Simulation summary

When the Mg$_{2}$PdAl (0001) surface (space group #194) (t$_{film}$ = 8.6 Å) is calculated with r²SCAN+SOC, the near-Fermi-level density of states (DOS, window half-width ≈ 0.2 eV) is 0.294 states/eV per atom.

When HfNiGe$_{2}$ (space group #129) is calculated with PBEsol, the near-Fermi-level density of states (DOS, window half-width ≈ 0.2 eV) is 0.591 states/eV per atom, the shear modulus (VRH average) is 75.98 GPa, the Young's modulus (Voigt–Reuss–Hill average) is 192.8 GPa, the elastic tensor component C$_{11}$ is 221.2 GPa, the elastic tensor component C$_{12}$ is 89.88 GPa and the elastic tensor component C$_{13}$ is 106.9 GPa.

We ran PBEsol on the Pb$_{6}$S$_{5}$ (110) surface (space group #12) (t$_{film}$ = 17.6 Å) and found that its near-Fermi-level density of states (DOS, window half-width ≈ 0.2 eV) is 0.273 states/eV per atom.

When the (110) surface of TiMn2Al (space group Fm-3m) (4.2 Å film) is calculated with PBEsol+SOC (remark: doubtful), the near-Fermi-level density of states (DOS, window half-width ≈ 0.2 eV) is 1.074 states/eV per atom, the max. atomic spin moment m$_{s}$ is 2.657 μB and the magnitude of the largest atomic orbital magnetic moment is 0.016 μB.